Computed values

| Compound | Symmetry | Method | Result |
|---|---|---|---|
| tokyoite (Ba₂MnV₂O₈(OH)) | - | r2SCAN+U | ⟨μ_spin(Mn)⟩ including induced moments 4 μB |
| cubic manganese hexafluorozirconate | - | r2SCAN+U | ⟨μ_spin(Mn)⟩ including induced moments 5 μB |
| Na2MgMn2O6 | C2/m | r2SCAN+U | ⟨μ_spin(Mn)⟩ including induced moments 3 μB |
| Ca₄GeBi | C2/c | r2SCAN | ⟨μ_spin(Bi)⟩ including induced moments 0.08 μB |